Calculated properties

Within MACE-MPA-0 (machine-learned potential), InFeB2O6 (R-3) (+2% uniaxial strain along [11-20]) (remark: not the ground state) is found to have a volume of 10.1 Å³ per atom.